DFT results

According to HISS, O-vacancy defect in low-density a-InGaZnO4 (5.53 g cm⁻³) (Δμ = 0 relative to ½O2, EF = CBM, sample 8 with 168 atoms) (remark: a learned potential made the glass; not checked against measurements) has an E_form (q = +2, most stable site) of 3.76 eV and an E_form (q = 0, most stable site) of 2.97 eV.